F at an interstitial site in a-InGaZnO₄ (total charge -1, fluoride configuration, first shell of F: 3 Zn at 1.99, 2.08 and 2.44 Å) was studied in DFT-r2SCAN (remark: a learned potential made the glass), where its wavenumber of the highest harmonic normal mode of the defect in a frozen host equals 383 cm^-1 and its Bader charge of that F equals -0.80 e.

Within DFT-r2SCAN, nitrogen substituting for oxygen in amorphous gallium zinc oxide with Ga:Zn = 1:5 (charge -1, as a nitride ion, with N bonded to Ga at 1.84 Å, Ga at 1.92 Å, Zn at 1.93 Å, Zn at 2.05 Å) (remark: a learned potential made the glass) is found to have a wavenumber of the highest harmonic normal mode of the defect in a frozen host of 748 cm^-1 and a Bader charge of that N of -1.60 e.

Within DFT-r2SCAN, interstitial fluorine in amorphous indium gallium zinc oxide (In:Ga:Zn = 1:4:1) (charge -1, as a fluoride ion, with F bonded to Ga at 2.07 Å, Ga at 2.24 Å, In at 2.35 Å) (remark: a learned potential made the glass) is found to have a wavenumber of the highest harmonic normal mode of the defect in a frozen host of 301 cm^-1 and a Bader charge of that F of -0.81 e.

Within DFT-r2SCAN, interstitial fluorine in amorphous indium gallium zinc oxide (In:Ga:Zn = 1:2:1) (total charge -1, fluoride configuration, F bonded 1.94 Å from one Ga and 2.03 Å from another) (remark: a learned potential made the glass) is found to have a wavenumber of the highest harmonic normal mode of the defect in a frozen host of 395 cm^-1 and a Bader charge of that F of -0.79 e.